Task: estimate the r2SCAN result for Pt3Cu4 (space group R3m) (at 1.5 GPa).
Answer: a 2.692 Å, lattice constant c 44.58 Å, ρ$_{calc}$ 14.95 g/cc, avg. NN distance r$_{NN}$ 2.572 Å, shortest Cu nearest-neighbour distance 2.494 Å and distance from Cu to its farthest first-shell neighbor 2.692 Å

Q: What does PBEsol give for monoclinic SnSrCs$_{2}$GeSe$_{4}$ (space group Cm, no. 8)?
A: The calculated minimum direct band gap is 1.105 eV.